Simulation summary

Cs2AlRe(CN)6(110) surface (No. 225) / r²SCAN+rVV10 / surface energy σ: 1.00 J/m^2
RuO2 (P42/mnm) / DFT-r2SCAN / maximum atomic magnetic moment μ_max: 0.75 μB / J_s: 0.00 T / unsigned degree of spin polarisation at E_F: 0.00 % / energy by which FM order is favored over the best competing order: -30 meV per magnetic atom
Ba3C6NF2 (No. 160) / DFT-r2SCAN / ρ: 4.55 g/cm³ / decomposition energy ΔE_d (compound minus competing phases): 77 meV/atom / cohesive energy per atom: 6.07 eV per atom / density of states at the Fermi level: 0.18 per eV per atom
IrBe2 (No. 139) / rev-vdW-DF2 / ρ: 11.54 g/cm³ / decomposition energy ΔE_d (compound minus competing phases): 50 meV/atom / density of states at the Fermi level: 0.20 per eV per atom
Rb3CuO2 (No. 14), temperature: 300 / r²SCAN+U / maximum directional κ_L at 300 K from the r2SCAN+U phonon Boltzmann transport equation: 0.86 W/mK / r2SCAN+U BTE mean phonon thermal conductivity at 300 K neglecting phonon-isotope scattering: 0.77 W/mK / 4-phonon to total scattering rate ratio τ_4ph⁻¹/τ_tot⁻¹ for heat-carrying modes (phonon BTE, r2SCAN+U, 300 K): 18.2 % / MFP above which phonons contribute half of κ_L at 300 K from the Boltzmann transport equation with r²SCAN+U: 12.1 nm / κ_ph,a (300 K, r2SCAN+U BTE): 0.78 W/mK / κ_lat,b (300 K, BTE, r²SCAN+U): 0.74 W/mK
WRe2N (No. 187) / DFT-r2SCAN (remark: with spin-orbit coupling) / decomposition energy ΔE_d (compound minus competing phases): 72 meV/atom
Ca2Lu2TaN5 (No. 5) / DFT-r2SCAN / heat of formation: -1.67 eV per atom
K3Y2ScS6 (No. 12) / DFT-r2SCAN / heat of formation: -2.13 eV per atom
MoRu3BeSi2 (No. 62) / DFT-r2SCAN / magnetic moment per atom: 0.00 μB per atom
CaTi2SnO6 (No. 146) / DFT-r2SCAN / calculated min. direct gap: 1.83 eV
Sr4CdSi (P21/m) / DFT-r2SCAN / ρ: 3.72 g/cm³ / decomposition energy ΔE_d (compound minus competing phases): 34 meV/atom / cohesive energy per atom: 2.47 eV per atom / density of states at the Fermi level: 0.52 per eV per atom
CrH2 (R-3m) / HSE06+D3 (remark: the magnetic order is undecided) / magnetic moment per atom: 1.24 μB per atom
LiPbZrVO6 (No. 146) / DD-RSH-CAM with spin-orbit coupling / calculated band gap: 3.18 eV
wurtzite zinc telluride (No. 186), wavelength: 355, thickness: 2000, diameter: 50, bias: 3, gap: HSE06, bands: semilocal / a photodiode's simulation (drift-diffusion, with HSE06's gap and AMSET on r²SCAN's bands) / QE (λ = 355 nm): 100 %
Cu6Zn6Al (No. 139) / r²SCAN, from the Fermi surface / average Drude plasma frequency: 8.31 eV
MgInAlS4 (No. 74) / DFT-r2SCAN / bulk modulus K: 83 GPa